DFT results

ωB97M-V//r²SCAN+rVV10 predicts that the reaction OH* + PhPO3H2 → C6H6O3P* + H2O (PhPO3H2 = phenylphosphonic acid) on amorphous SiO2 with 4.1 OH/nm² (lateral cell area: 1.45 nm²) (remark: r2SCAN+rVV10 missed its lab check on barriers; one patch of a glass that a learned potential made; the slab has a lower form) has an Ea from the adsorbed state of 0.90 eV and an apparent activation energy relative to the separated reactants of -0.79 eV.

HSE06-D3(BJ)//r²SCAN+rVV10 with a CCSD(T) cluster correction gives the reaction SiH3CH3(g) → SiH2CH3* + H* (dissociative adsorption) at the two atoms of one dimer (bare Si and bare Si) on otherwise H-terminated Si(001)-(2×1) (2.36 nm² slab cell) (remark: r2SCAN+rVV10 missed its lab check on barriers) an activation barrier from the adsorbed state of 0.32 eV, a TS energy vs. separated reactants of -0.09 eV and a barrier for the reverse reaction of 2.32 eV.